{"compound": "MnSbF5", "space_group": "P-1", "method": "r²SCAN+rVV10", "density [g/cm3]": 4.77, "energy above the convex hull of competing phases [meV atom⁻¹]": 38, "atomization energy per atom [eV/atom]": 4.17}
{"compound": "FeZrI4Br2", "space_group": "C2/m", "method": "r²SCAN+U", "density [g/cm3]": 3.83, "energy above the convex hull of competing phases [meV atom⁻¹]": 55}
{"compound": "CsYMnSe₃", "space_group": "Cmcm", "method": "r2SCAN", "density [g/cm3]": 4.56, "energy above the convex hull of competing phases [meV atom⁻¹]": -9, "atomization energy per atom [eV/atom]": 4.30}
{"compound": "SrLaNiRuO6", "space_group": "R3", "method": "r²SCAN+U", "density [g/cm3]": 6.60, "energy above the convex hull of competing phases [meV atom⁻¹]": -25}